Simulation summary

Formula	Symmetry	Case	Theory	Result
Cu2 Ge2 Y1 Zr1	P6̄m2	-	PBEsol	softest optical mode frequency at q = 0 (negative if unstable) 114.5 1/cm
CsCl-type VRu	-	-1.5% (110) biaxial strain	r2SCAN	near-Fermi-level density of states (DOS, window half-width ≈ 0.2 eV) 1.495 states/eV per atom; mean carrier speed at the Fermi energy 3.194 10⁵ m/s; energy difference ΔE with respect to the unstrained lattice 7.274 meV/atom; average in-plane stress (tensile positive) -5.907 GPa